| formula | space group | method | mean atomic volume [A^3/atom] |
|---|---|---|---|
| NaLiInGaTe4 | I-4 | r2SCAN+rVV10 | 33 |
| CuZn2AlTe4 | I-42m | DFT (r2SCAN) | 28 |